Simulation summary

formula; method; remark; activation energy from the adsorbed reactant [eV]
*MoOI2 → *MoOI + *I over Mo(111); RPBE//rev-vdW-DF2; a bond is so stretched that an adsorbate may be little more than its pieces; 0.00